rev-vdW-DF2 predicts that the conversion of adsorbed N2H4 and adsorbed chlorine into adsorbed NH2NH and adsorbed HCl on Rh(211) (remark: this method missed its lab check; freeing the products takes more than this barrier; a reactant or product has no intact minimum) has an E_act vs. separately adsorbed reactants of 1.68 eV.
RPBE//rev-vdW-DF2 gives the reaction Mo(N(CH3)2)* + H* → Mo* + HN(CH3)2* on Mo(321) (remark: the saddle is only one stage's, and another may be higher; the barrier may be too low, as DFT didn't follow the whole path; DFT didn't follow the whole path) an E_act vs. separately adsorbed reactants of 1.55 eV.